First-principles data

Formula; Symmetry; System; Theory; Remark; Hafnium-177 hyperfine interaction tensor eigenvalue closest to zero [MHz]; Intermediate-magnitude principal value of the ¹⁷⁷Hf hyperfine tensor [MHz]; Principal component of A(¹⁷⁷Hf) with the largest absolute value [MHz]
HfO2; Pca21; Sc on Hf's site next to Zr on Hf's site, charge 0, spin 1/2, about C1 symmetry, nucleus: Hf with 7 O at 2.02 to 2.25 Å, 2.25 Å from the atom with the most spin; HSE06; "the electron may be partly the host's own; the isotropic part lacks core polarization"; -13.7; -14.8; -16.4
HfZrO4; Pc, monoclinic; (Ga_Hf + H_i) complex, polar orthorhombic phase, Hf and Zr in alternate (001) planes, charge +1, spin 1/2, about C1 symmetry, nucleus: Hf with 7 O at 2.09 to 2.29 Å, 3.49 Å from the atom with the most spin; HSE06; "a lower, rearranged state exists; the isotropic part lacks core polarization"; -11.2; -11.7; -12.5